{"compound": "rhombohedral YBO₃", "space_group": "R3̄c", "method": "a learned potential, quasi-harmonic to first order, on a structure that the potential relaxed and DFT didn't", "coefficient of linear thermal expansion parallel to c at 300 K (machine learning force field) [ppm/K]": 10.7}
{"compound": "Hf4Al3", "space_group": "P6/mmm", "method": "a learned potential, quasi-harmonic to first order, on a structure that the potential relaxed and DFT didn't", "coefficient of linear thermal expansion parallel to c at 300 K (machine learning force field) [ppm/K]": 10.2}
{"compound": "trigonal Al₄CaAs₄", "space_group": "P3̄m1", "method": "a learned potential, quasi-harmonic to first order, on a structure that the potential relaxed and DFT didn't", "coefficient of linear thermal expansion parallel to c at 300 K (machine learning force field) [ppm/K]": 7.1}
{"compound": "hexagonal Al₃ScSe₆", "space_group": "P622", "method": "a learned potential, quasi-harmonic to first order, on a structure that the potential relaxed and DFT didn't", "coefficient of linear thermal expansion parallel to c at 300 K (machine learning force field) [ppm/K]": 6.8}